Simulation summary

At the DFT (r2SCAN) level, Ag on Hf's site in monoclinic HfO2 [P21/c] (charge -1) shows a net atomic charge from Bader analysis for one Hf atom 4.0 Å from the center of the defect of 2.66 e.